Calculated properties

HSE06 gives Zn on Si's site near the interface of amorphous SiO2 on amorphous InGaZnO4 (2.1 Å into the amorphous SiO2 from interface 2, at a site bonded to 4 O) (remark: one site in one model; a metastable level; includes a wider rearrangement of the stack; involves a charge at which the stack's own anions bond to each other; not converged with the cell's size; this method missed its lab check; includes rebonding) a mass-weighted atomic displacement on charge capture or emission, ΔQ (0/-1) of 27.6 amu^½ Å.
DD-r2SCAN predicts that a N_O center in rhombohedral LaAlO3 in R-3c (spin-polarized, total moment 1 μB at charge state +2 and 2 μB at charge state +1, not the lowest-energy structure but a metastable one at charge state +1) (remark: one charge is never the lowest (negative U)) has a mass-weighted structural difference ΔQ = (Σ mi ΔR_i²)^½ between charge states +2 and +1 of 4.90 amu^½ Å and a largest shift in atomic position between the relaxed +2 and +1 charge states of 0.42 Å.
r2SCAN predicts that the Ge_Si-V_C complex in 4H-SiC (hk pair with h on the Si sublattice and k on the C sublattice, net magnetic moment 1 μB when the charge is -1 and 0 μB when it is -2) has a mass-weighted structural difference ΔQ = (Σ mi ΔR_i²)^½ between charge states -1 and -2 of 2.63 amu^½ Å and a largest shift in atomic position between the relaxed -1 and -2 charge states of 0.35 Å.
HSE06 gives a Mn_Hf center in hafnon (HfSiO4) (total magnetization (μB): 4 for q = -1, 5 for q = -2) a mass-weighted structural difference ΔQ = (Σ mi ΔR_i²)^½ between charge states -1 and -2 of 2.89 amu^½ Å and a largest shift in atomic position between the relaxed -1 and -2 charge states of 0.19 Å.
HSE06 predicts that the Mg_Al-V_Al complex in AlN (spin-polarized, total moment 1 μB at charge state +1 and 2 μB at charge state 0, not the lowest-energy structure but a metastable one at charge state 0) (remark: one charge is never the lowest (negative U); the same atoms are lower as another defect; the spin is unsure; may be a broken-symmetry spin state) has a mass-weighted structural difference ΔQ = (Σ mi ΔR_i²)^½ between charge states +1 and 0 of 1.25 amu^½ Å and a largest shift in atomic position between the relaxed +1 and 0 charge states of 0.15 Å.
HISS gives the C_O-V_O complex in α-Al2O3 (spin-polarized, total moment 1 μB at charge state +1 and 0 μB at charge state 0, not the lowest-energy structure but a metastable one at charge state +1) a mass-weighted structural difference ΔQ = (Σ mi ΔR_i²)^½ between charge states +1 and 0 of 1.53 amu^½ Å and a largest shift in atomic position between the relaxed +1 and 0 charge states of 0.15 Å.
HISS gives F on O's site next to a vacancy of Ga in beta-Ga2O3 in C2/m (on the Ga site with 4 O neighbours at a mean 1.84 Å and the O site with 3 Ga neighbours at a mean 1.91 Å, net spin 3 μB at charge +1 and 2 μB at charge 0, in a metastable form at charge +1) a mass-weighted structural difference ΔQ = (Σ mi ΔR_i²)^½ between charge states +1 and 0 of 4.09 amu^½ Å and a largest shift in atomic position between the relaxed +1 and 0 charge states of 0.29 Å.
HISS gives the Au_Si-Ge_Si complex in Si (total magnetization (μB): 2 for q = +1, 3 for q = 0) (remark: the spin is unsure) a mass-weighted structural difference ΔQ = (Σ mi ΔR_i²)^½ between charge states +1 and 0 of 1.52 amu^½ Å and a largest shift in atomic position between the relaxed +1 and 0 charge states of 0.07 Å.